Calculated properties

Formula, Case, Functional, Result
the second intermediate in the aqueous cleavage of the Si-Si bond of Si(OH)3-Si(SiH3)3 (a cluster model of silicon) by HF, "3 further explicit waters, etchant at 1 mol/L, associative path; at this point: with the bond broken and a new group on the center", ωB97M-V/SMD//B3LYP-D4, IAO partial charge of the central Si 2.00 e; IAO charge q(Si) of the leaving atom -0.55 e; Si-F Wiberg bond order (new bond) 0.62
the second intermediate in the aqueous cleavage of the Si-Si bond of SiF3-Si(GeH3)3 (a cluster model of SiGe) by water, "3 further explicit waters, in pure water, associative path; at this point: with the bond broken and a new group on the center", ωB97M-V/SMD//B3LYP-D4, IAO partial charge of the central Si 2.13 e; IAO charge q(Si) of the leaving atom -0.38 e; Si-O Wiberg bond order (new bond) 0.83
third intermediate in the aqueous cleavage of the Si-As bond of SiF3-AsH2 (a cluster model of arsenic-doped silicon) by OH⁻, "3 further explicit waters, etchant at 1 mol/L, associative path; at this point: with the bond broken and a new group on the center", ωB97M-V/SMD//B3LYP-D4, IAO partial charge of the central Si 2.06 e; IAO charge q(As) of the leaving atom -0.62 e; Si-O Wiberg bond order (new bond) 1.03
the second intermediate in the aqueous cleavage of the Si-Si bond of Si(OH)3-Si(SiH3)3 (a cluster model of silicon) by water, "3 further explicit waters, in pure water, associative path; at this point: with the bond broken and a new group on the center", ωB97M-V/SMD//B3LYP-D4, IAO partial charge of the central Si 1.96 e; IAO charge q(Si) of the leaving atom -0.56 e